Task: estimate the rev-vdW-DF2 result for the reaction N2O* → N2* + O* on Rh(111) precovered with 1.9 (MeCp) per nm² (1.57 nm² cell) (remark: this method missed its lab check on clean surfaces' barriers; the clean surface's cell may differ in width).
Answer: ΔE<sub>TS</sub> relative to the clean surface (gas-phase reference for both) -0.33 eV

Task: estimate the r2SCAN+rVV10//rev-vdW-DF2 result for the reaction (CH3)3CNH2* → CH3C(CH2)(CH3)NH2* + H* on Ru(0001) precovered with 1.9 chd per nm² (1.59 nm² cell, chd: 1,3-cyclohexadiene) (remark: the same calculation in rev-vdW-DF2 missed its lab check on clean surfaces' barriers; the clean surface's cell may differ in width).
Answer: ΔE<sub>TS</sub> relative to the clean surface (gas-phase reference for both) 0.53 eV

Task: estimate the rev-vdW-DF2 result for *CH<sub>3</sub>OH → *CH<sub>2</sub>OH + *H on CH<sub>2</sub>CHCH<sub>2</sub>*-precovered Ir(111), 2.9 CH<sub>2</sub>CHCH<sub>2</sub>* nm⁻² (1.03 nm² cell) (remark: this method missed its lab check on clean surfaces' barriers; it binds differently on the clean surface).
Answer: ΔE<sub>TS</sub> relative to the clean surface (gas-phase reference for both) 0.29 eV